DFT results

C4Ge (space group I4_1/a); r2SCAN (remark: without LO-TO splitting); top zone-centre optical mode: 1103 1/cm
MgHfF6 (space group R-3); r2SCAN (remark: without LO-TO splitting); top zone-centre optical mode: 659 1/cm
KIO2F2 (space group Pca21); r2SCAN+rVV10 (remark: without LO-TO splitting); top zone-centre optical mode: 848 1/cm
BrClSr (space group P4/nmm); PBEsol (remark: without LO-TO splitting); top zone-centre optical mode: 228 1/cm